Calculated properties

We ran PBEsol on rhombohedral Ga<sub>7</sub>P<sub>2</sub>AsSb<sub>4</sub> (No. 160) and found that its volume is 25.2 Å³/atom.
When tetragonal NbZnNO (No. 129) is calculated with r2SCAN, the density is 7.125 g/cm³, the mean distance to the nearest neighbour is 2.196 Å, the lattice constant a is 3.156 Å, the lattice constant c is 8.813 Å and the mean distance from the Zn site to its 8 nearest neighbours is 2.508 Å.
When CoNi5 (P4/mmm) is calculated with MEAM (force field), the bulk modulus is 195 GPa.
When cubic MgSn<sub>3</sub>N<sub>4</sub> (No. 221) is calculated with BLYP, the density of states within about 0.2 eV of the Fermi level is 0.212 states/eV per atom, the shear modulus (Hill average) is 81.34 GPa, the Young's modulus (Hill average) is 201.8 GPa, the elastic constant C11 is 208.9 GPa, the elastic constant C12 is 90.12 GPa and the elastic constant C44 is 100.4 GPa.
We ran evGW0@r²SCAN on chalcopyrite ZnSiAs2 (I-42d) and found that its calculated smallest direct gap is 1.762 eV. When it is measured, the smallest direct gap is 2.13 eV (chalcopyrite, 300 K, A transition, pseudodirect material).
We ran PET-OMAD-S (machine-learned potential) on tetragonal La<sub>3</sub>ZrIr<sub>2</sub>Rh<sub>2</sub> (No. 99) and found that its shear modulus (Hill average) is 7.21 GPa, its Young's modulus (Hill average) is 21.18 GPa, its elastic constant C11 is 111.3 GPa, its elastic constant C12 is 110.3 GPa, its elastic constant C13 is 99.50 GPa and its elastic constant C33 is 177.7 GPa.
When Fe6C3N2 (R-3m) (at 6 GPa) is calculated with HSE06, the volume is 8.6 Å³/atom.
We ran WC on tetragonal ZrPt<sub>2</sub>In<sub>5</sub> (No. 139) and found that its density of states within about 0.2 eV of the Fermi level is 0.308 states/eV per atom.
When tetragonal Sr<sub>3</sub>Zr<sub>2</sub>Se<sub>7</sub> (No. 139) is calculated with PBEsol, the energy of formation is -1.55 eV/atom.
We ran r2SCAN on tetragonal DyCuPb (No. 131) and found that its density of states within about 0.4 eV of the Fermi level is 1.068 states/eV per atom, its spin polarisation near the Fermi level is -42.40 %, its largest spin moment on one atom is 4.763 μB and its energy relative to the F-43m order is 221.3 meV/atom.
When Cd2GeTe4 (I-42m) is calculated with MACE-MPA-0 (machine-learned potential), the energy of formation is -0.28 eV/atom.
We ran LDA on rhombohedral NbB<sub>3</sub> (No. 166) (remark: doubtful: it includes the strain energy of another functional's geometry) and found that its energy of formation is -0.55 eV/atom.